Computed values

Within PET-OMat-S (machine-learned potential), V12Ga2SiGe (Fm-3) (remark: without LO-TO splitting) is found to have a highest optical phonon frequency at Γ of 344 cm-1. Y2Ga4ScAlN8 (Amm2) (-1% uniaxial strain along [001]) was studied in HLE16, where its strong optical absorption onset E_onset at 10 μm⁻¹ equals 4.030 eV, its reflectivity at 589 nm equals 17.89 %, its RI at 589 nm equals 2.466, its k (589 nm) equals 0.000, its RI at 193 nm equals 2.426 and its k (193 nm) equals 1.892.